First-principles data

orthorhombic In₄NiCa [No. 63] / DFT (r2SCAN) (remark: not checked against measurements) / total Fermi surface area, summed over both spins 19.0 Å⁻² / Fermi velocity averaged over the Fermi surface 8.59 ×10⁵ m/s / density of states at the Fermi level 0.334 states/(eV atom)
Al(N(CH3)2)2(iPr-amd) adsorbed on Al/Cu-terminated η2-CuAl(001) (axes b < c < a), iPr-amd: N,N'-diisopropylacetamidinate / rev-vdW-DF2 (remark: this method missed its lab check) / E_ad (negative = bound) -2.58 eV / formation energy (reference phases: Al(s), CH₄(g), NH₃(g), H₂(g)) 6.19 eV
a shorted capacitor of polar (Pca21) Hf0.5Zr0.5O2 (111) between Pt(111) electrodes, 6 cation planes thick, ordered alloy, fcc Pt strained to fit the film, abrupt single-domain model, polarization counted from cubic fluorite, with La in place of all the outermost cations and 1/2 O removed for each outermost cation at its top interface, polarized away from the top interface / r2SCAN+rVV10 (remark: the same calculation in HSE06 missed its lab check) / conduction-band offset from the electrode Fermi level (P away from the interface) 3.35 eV / Φ_n (P pointing toward the interface) 2.34 eV / hole injection barrier at the electrode from which the polarization points away 1.14 eV / p-type Schottky barrier with polarisation pointing towards the interface 2.15 eV
clean GaAs(001)(2×4)-β2, reaction AsH2C(CH3)3(g) → AsHC(CH3)3* + H* (dissociative adsorption) at the two atoms of one dimer (bare As and bare As), one of the top dimers, in-plane cell area 2.55 nm² / RPBE//r2SCAN+rVV10 (remark: r2SCAN+rVV10 missed its lab check on barriers; a higher saddle may lie on the way) / ΔE_TS with reactants at infinite separation as reference 2.03 eV / E_a,rev 0.45 eV
transition state of the gas-phase reaction Ru(C2H5)Cp(CO)2 + Si(OH)3(Si(OH)3) → Ru(Si(OH)3)(C2H5)(CO)2 + Si(OH)3(cyclo[CHCHCHCHCH]), singlet path, step 2 of 2; second reactant: a molecular model of an oxygen vacancy, which is an Si-Si bond; surface modeled: silica / ωB97X-D3(BJ) / Si-C bond distance (bond that forms during the reaction) 2.13 angstrom / bond order (Mayer) of the Si–C bond formed on going from reactants to products 0.59
bare (0001)-oriented cobalt surface, surface Co atom (bonded to 9 Co, and to Cl of the adsorbate; 0.1 Å above the adsorbate-free surface's top heavy atom; one of 4 alike) beside intact adsorbed ZrCl4, at a coverage of 1.19/nm² / r2SCAN on r2SCAN+rVV10 geometries / ground-state q_Bader(Co) 0.09 e / Bader charge on core-ionised Co, counting the hole's positive charge -0.02 e / site-resolved Co spin moment in the electronic ground state 1.84 μ_B / local spin moment m_s(Co) with the core hole present 0.51 μ_B
α-cristobalite SiO2(101) with 4.9 single silanols per nm², band of the Si-O stretch of OH bonded to Si (mixed with the motion of the slab's own bonds; the lower in wavenumber of 2 such; 2 modes per cell) at the reacting site before the step O-HfCl3* + O → O-HfOCl2* + Cl (earlier: HfCl4 binds at O-H and loses Cl as HCl), 1.6 nm² cell / DFT (PBEsol) (remark: not checked against measurements; rough, from few k-points) / total in-plane IR intensity per cell (both components added) 170 km/mol
the aqueous cleavage of the Ga-N bond of GaCl2(H2O)-NHGa(OH)2(H2O) (a cluster model of GaN) by H2O2 (keeping its O-O bond), 3 further explicit waters, etchant at 1 mol/L, a path on which the metal first binds the new group / ωB97M-V/C-PCM//B3LYP-D4 (remark: this method missed its lab check; the change with temperature is unreliable; the metal has fewer neighbors than in many solids, so may react far more easily than its film; the metal may hold too few waters; ωB97M-V's barriers on metals are below measured ones; forms with a further bridge, which can be much lower, were left out) / log10 of the Eyring rate constant per bond (s⁻¹) at 80 °C and 1 M etchant 1.7
baddeleyite-type HfO₂, iridium substituting for hafnium, charge +2, spin 3/2, about C1 symmetry, nucleus: Ir with 6 O at 1.86 to 2.01 Å, part of the defect and with the most spin / hybrid DFT (HSE06) (remark: the ground state is unsure) / net unpaired spin inside the atomic Voronoi polyhedron 1.641 electrons / PAW-sphere s spin population of the atom 0.094 electrons / site-projected net spin of p character (PAW sphere) 0.012 electrons / d contribution to the site's PAW-sphere spin magnetisation 1.645 electrons / f-orbital spin population in the atom's PAW sphere 0.001 electrons
amorphous In-Ga oxide (In:Ga = 3:1), O atom (of a hydroxyl; neighbours In at 2.17 Å (which has 6 O), In at 2.20 Å (6 O); H at 0.972 Å; 0.97 Å from the defect) at interstitial H (charge -1; as a hydroxyl; nearest metals In at 2.4 Å, In at 2.6 Å, In at 2.8 Å, In at 2.8 Å and In at 3.5 Å) / LAK on r2SCAN geometries (remark: such values missed their lab check; a learned potential made the glass; it may ionize in a larger cell; metals trap two of the electrons, and in HSE06 such forms are almost never as stable as charge +1; includes a lasting rearrangement of the glass; the sign means little, as η is near 1) / nuclear quadrupole coupling constant C_Q of ¹⁷O -6.53 MHz / asymmetry parameter η of the electric field gradient tensor 0.77
dissociation of adsorbed CH₃OH into adsorbed CH₂OH and H on O-precovered Mo(110) (10.7 O atoms per nm²), A = 1.12 nm² / rev-vdW-DF2 (remark: not checked against measurements; the layer rearranges into a lower form than its reference; the layer has a lower arrangement that the search missed) / Δ_rE for separately adsorbed species 0.15 eV
cubic Al₂Au [No. 225], free-standing 2.34 nm thick (110) film, 11-monolayer film, J ∥ [001], 300 K / PBEsol + non-self-consistent spin-orbit coupling on rescaled r2SCAN geometries (remark: not checked against measurements) / ballistic conductance per unit width at E − E_F = -0.2 eV 16.6 G₀/nm / ballistic conductance per unit width at E − E_F = -0.1 eV 14.7 G₀/nm / ballistic conductance per unit width at E − E_F = +0.1 eV 13.3 G₀/nm / ballistic conductance per unit width at E − E_F = +0.2 eV 14.0 G₀/nm
Si, lithium at an interstitial site next to a platinum substitutional, charge 0, spin 1/2, about C1 symmetry, nucleus: Si with 1 Pt at 2.34 Å, 3 Si at 2.37 to 2.38 Å and 1 Li at 2.66 Å, 2.34 Å from the atom with the most spin / r2SCAN on HSE06 geometries (remark: the ground state is unsure) / net unpaired spin inside the atomic Voronoi polyhedron 0.001 electrons
m-ZrO₂, oxygen self-interstitial next to titanium substituting for zirconium, charge 0, atom: Zr with 8 O at 2.08 to 2.29 Å, 2.2 Å from the defect / PBEsol ΔSCF on r2SCAN geometries (remark: such values missed their lab check, which had only other elements) / Zr 3d core-level shift (CLS) referenced to the ideal bulk crystal 0.10 eV
C on O's site with added H near the interface of amorphous Al2O3 on amorphous InGaZnO4, 6.3 Å into the amorphous InGaZnO4 from interface 2 / TASK (remark: one site in one model; one charge is only metastable; the glass itself may hold the carrier; the passivant doesn't stay bonded at the defect; the defect moves or rebonds away from this site; includes a wider rearrangement of the stack; an unsure charge correction; its depth differs with its charge; the same calculation in HSE06 missed its lab check) / (+7/+5) charge transition level above the VBM of amorphous InGaZnO₄ 3.23 eV
4H-SiC [No. 186], hydrogen at an interstitial site next to vanadium substituting for silicon, h configuration on the Si sublattice, M(q = 0) = 2 μ_B, M(q = -1) = 1 μ_B, with the q = 0 state metastable / DFT (r2SCAN) (remark: a lower electronic state was found; one vibration describes it poorly; such barriers missed their lab check, and real ones can be far lower) / classical e⁻ capture barrier (CCD curve crossing, q_initial = 0) 0.15 eV
hydroxylated bixbyite Y₂O₃(111) (3.1 bridging OH nm⁻²) after exchange of 1.0 OH nm⁻² for Br, reaction OH(surface) + HBr(g) → Br(surface) + H2O(g), cell area 1.94 nm² / RPBE//r2SCAN+rVV10 (remark: not checked against measurements) / avg. reaction energy, zero to current coverage -0.99 eV / coverage-averaged reaction energy, 0.5 nm⁻² → this coverage -0.97 eV
breaking of the Ti-O bond by HF(aq) in titanium silicate modeled as the cluster Ti(OSiH₃)₂(OH)-OSiH₃, 3 added explicit waters, c(etchant) = 1 mol/L, via initial addition of the new group to the metal / ωB97M-V/SMD//B3LYP-D4 (remark: this method missed its lab check; the change with temperature is unreliable; the metal has fewer neighbors than in many solids, so may react far more easily than its film; the metal may hold too few waters; ωB97M-V's barriers on metals are below measured ones; forms with a further bridge, which can be much lower, were left out) / Δ‡G at 80 °C (greatest increase from the reactants or any preceding local minimum) 53.1 kJ/mol / log10 of the Eyring rate constant per bond (s⁻¹) at 80 °C and 1 M etchant 5.0
indium zinc oxide (amorphous, 1 In per 5 Zn), metal with a share of the trapped electrons at an O vacancy holding one H (charge -1; with two electrons trapped on metals) / DFT (r2SCAN) (remark: such values missed their lab check; a learned potential made the glass; most sites may ionize in a larger cell; some sites include a lasting rearrangement of the glass; most sites are probably less stable than at charge +1) / mean abs(C_Q) of ⁶⁷Zn over 13 sites coordinated by 3 O 17.5 MHz
bare θ-TaN(0001), ending in Ta, surface Ta atom (bonded to 3 N, and to O and C of the adsorbate; level with the adsorbate-free surface's top heavy atom; Ta-N 2.22 to 2.26 Å, Ta-adsorbate O 2.22 Å, Ta-adsorbate C 2.25 Å) beside reacted acetic acid (split into C2H3O (on Ta), O (on Ta) and H (on Ta)), coverage 1.12 per nm² / r2SCAN ΔSCF on r2SCAN+rVV10 geometries (remark: its lab check passed, but had no case like this; the surface is metastable, as it has a lower form; its calibration, in a metal, may not carry over; other products may be lower) / Ta 4f7/2 binding energy (referenced to the Fermi level, calibrated to one measured line) 22.86 eV
B₂H₆ on fluorinated anatase TiO₂(101) (5.2 terminal and 5.2 bridging F per nm²), undissociated, 0.86 molecules/nm² / rev-vdW-DF2//r2SCAN+rVV10 (remark: not checked against measurements) / energy of adsorption, negative when adsorption is favorable -0.20 eV
single Sc atom on free-standing monolayer 1H-WSe₂ with a V_WSe3 vacancy complex (one W and three neighbouring Se, cut from the upper face), TS for passing through the sheet / r2SCAN+rVV10 / z coordinate relative to the sheet's mid-plane -0.74 angstrom / Sc Bader charge 1.58 e / Sc magnetic moment (Hirshfeld) 0.01 μ_B / net spin magnetization 1 μ_B / shortest Sc-Se distance 2.53 angstrom / shortest Sc-W distance 2.93 angstrom
gaseous V(tBu)Cl3⁺, triplet, rearranged, cation of: (tert-butyl)trichlorovanadium / ωB97X-D3(BJ) / ZPE correction 3.450 eV
Rh(111) with no preadsorbed species, band of the antisymmetric C-H stretch of CH2 bonded to C and Zn (mixed with the antisymmetric C-H stretch of CH3 bonded to C; one mode per cell) at the reacting site after the step ZnEt2 → ZnEt* + Et*, simulation cell of 1.0 nm² / r2SCAN+rVV10 (remark: the product may have lower forms) / mean bond distance of the stretching bonds 1.095 angstrom / longitudinal Cartesian force constant between the bonded atoms 29.6 eV/Å² / relative contribution of the named vibration to the band 73 %
corundum (Al₂O₃), yttrium substituting for aluminum next to hafnium substituting for aluminum, lowest-energy structure taken separately for each charge / hybrid DFT (HSE06) (remark: not checked against measurements) / (+/0) thermodynamic transition level above the valence band edge 6.49 eV / pressure coefficient of ε(+1/0) − E_V 13 meV/GPa / pressure coefficient of the (+1/0) transition level relative to the conduction band, as depth below the CBM 38 meV/GPa
indium gallium oxide (amorphous, 1 In per 2 Ga), O atom (bonded to 4 Ga at 1.97 to 2.06 Å), melt-quench model no. 5, without defects / HSE06 on r2SCAN geometries (remark: such values missed their lab check; a learned potential made the glass) / nuclear quadrupole coupling constant C_Q of ¹⁷O 2.28 MHz
antipolar orthorhombic Pbca HfO₂ with a scandium cation fraction of 12.5% and a compensating oxygen-vacancy concentration of 3.12% of O sites, Hf₂₈Sc₄O₆₂ SQS supercell, one configuration, matched to the polar phase's (001) plane at +2% biaxial strain, own lowest-energy orientation / r2SCAN+rVV10 / mean Bader charge on Sc atoms 2.13 e / mean Bader charge on Hf atoms 2.72 e / mean Bader charge on O atoms -1.37 e
amorphous mixed oxide of indium, gallium and zinc in the atomic proportions 2:3:1, O atom (bonded to 1 In, 2 Ga and 1 Zn; 3.95 Å from the defect) at interstitial H (charge -1; as a hydroxyl; nearest metals In at 2.6 Å, Ga at 2.8 Å, In at 2.9 Å, Ga at 3.0 Å and In at 3.1 Å) / DFT (r2SCAN) (remark: not checked against measurements; a learned potential made the glass; metals trap two of the electrons, and in HSE06 such forms are almost never as stable as charge +1; includes a lasting rearrangement of the glass; without the cell's charged background, about 0.2 eV higher per unit of positive charge; with the core hole its sign may differ) / initial-state oxygen 1s core-electron binding energy minus its mean value in the film without defects -0.01 eV / initial-state O 1s core-level binding energy shift relative to the same atom in the defect-free structure -0.02 eV
amorphous mixed oxide of indium, gallium and zinc in the atomic proportions 5:1:3, O atom (bonded to 2 In and 2 Zn; 3.98 Å from the defect) at an O vacancy with one H 2.5 Å away (charge -1; as H on metal; the missing O was bonded to 2 In, 1 Ga and 1 Zn; the metals nearest to the vacant site are In at 1.8 Å, In at 1.9 Å, In at 2.7 Å, In at 3.3 Å and Ga at 3.6 Å) / DFT (r2SCAN) (remark: not checked against measurements; a learned potential made the glass; it may ionize in a larger cell; metals trap two of the electrons, and in HSE06 such forms are almost never as stable as charge +1; without the cell's charged background, about 0.2 eV higher per unit of positive charge; with the core hole its sign may differ) / initial-state oxygen 1s core-electron binding energy minus its mean value in the film without defects 0.07 eV / initial-state O 1s core-level binding energy shift relative to the same atom in the defect-free structure -0.29 eV
gallium zinc oxide (amorphous, 5 Ga per 1 Zn), H atom (of a hydroxyl; nearest O at 0.997 and 1.68 Å; its O has Ga at 2.08 Å (which has 6 O), Zn at 2.08 Å (3 O), Ga at 2.18 Å (5 O)) at interstitial H (charge -1; as a hydroxyl; nearest metals Zn at 2.2 Å, Ga at 2.6 Å, Ga at 2.7 Å, Ga at 2.8 Å and Ga at 2.9 Å) / DFT (r2SCAN) (remark: such values missed their lab check, which had only other elements; a learned potential made the glass; metals trap two of the electrons; includes a lasting rearrangement of the glass) / ²H quadrupole coupling constant C_Q 0.200 MHz / asymmetry parameter η of the electric field gradient tensor 0.06
amorphous Si3N4 with 4.3 NH2 and 4.3 NH per nm², etch step (*N)2(*NH)Si(NH2) + HF(g) → (*N)(*NH)SiF(NH2) + *NH (HF breaking the Si-N back bond (to *N), with a neighbouring group of the surface as the proton's relay), at the Si that starts bonded to N at 1.71, N at 1.71, N at 1.81 and N at 1.85 Å, whose 1.85 Å bond breaks, 1.16 nm² cell / RPBE//r2SCAN+rVV10 (remark: not checked against measurements; a proton is already shared or passed in the adsorbed state; one patch of a glass that a learned potential made; one site of one small amorphous model; the surface is metastable, as it has a lower form) / adsorption energy E_ads before reaction (negative = exothermic) -0.54 eV
amorphous mixed oxide of indium, gallium and zinc in the atomic proportions 5:1:6, metal with a share of the trapped electrons at an O vacancy holding one H (charge -1; with two electrons trapped on metals) / HSE06 ΔSCF on r2SCAN geometries (remark: not checked against measurements; a learned potential made the glass; without the cell's charged background, about 0.2 eV higher per unit of positive charge; most sites may ionize in a larger cell; most sites are probably less stable than at charge +1) / Ga 2p BE shift vs. the defect-free film's Ga mean (average of 5 Ga sites) -0.62 eV / lower end of the range of Ga 2p binding-energy shifts ΔE_b at 5 Ga sites (zero at the Ga mean of the film without defects) -0.95 eV / ΔBE(Ga 2p) relative to the Ga mean in the defect-free film (max of 5 Ga sites) -0.19 eV / Zn 2p BE shift vs. the defect-free film's Zn mean (average of 11 Zn sites) -0.20 eV / lower end of the range of Zn 2p binding-energy shifts ΔE_b at 11 Zn sites (zero at the Zn mean of the film without defects) -0.56 eV / ΔBE(Zn 2p) relative to the Zn mean in the defect-free film (max of 11 Zn sites) 0.25 eV